Computed values

Hf3P4 (C2/m) by hybrid DFT (HSE06) → theoretical bandgap energy 0.00 eV
PbMg2As2O8 (R-3), on the lattice of BaMg2As2O8 by revM06 → theoretical bandgap energy 6.76 eV
monoclinic Ba₂SrTi₃O₉ (Cm, No. 8), +1.5% [001]/[100] shear strain by optB88-vdW → theoretical bandgap energy 2.06 eV
Cu2CoAl2 (I4/mmm) by hybrid DFT (HSE06) → theoretical bandgap energy 0.00 eV
Hf2IrRhCo2Ga2 (P-4m2) by DFT (PBEsol) → theoretical bandgap energy 0.00 eV
orthorhombic In₃AlP₃As (Pmm2, No. 25), cell parameters taken from Ga₃AlP₃As by DFT (LDA) → theoretical bandgap energy 1.01 eV
tetragonal MnFe₃Co₃Pt (P4mm, No. 99), -2% (001) biaxial strain by PBEsol+DMFT (remark: not the ground state) → theoretical bandgap energy 0.00 eV
CaFe2Si2 (I4/mmm), -3% uniaxial strain along [001], other dimensions held by SOGGA11 → theoretical bandgap energy 0.00 eV
rhombohedral RbK₄CuBi₂ (R-3m, No. 166) by M06-HF → theoretical bandgap energy 4.62 eV
hexagonal Pt₂Si₃ (P6₃/mmc, No. 194), under an applied pressure of 12 GPa by hybrid DFT (HSE06) → theoretical bandgap energy 0.00 eV
triclinic C₁₆H₂₄B₂P₂ (P-1, No. 2), under an applied pressure of 0.5 GPa by DFT (LDA) → theoretical bandgap energy 3.80 eV
SnMo3S2Se6 (P3m1) by HSE06+D3(BJ) → theoretical bandgap energy 0.00 eV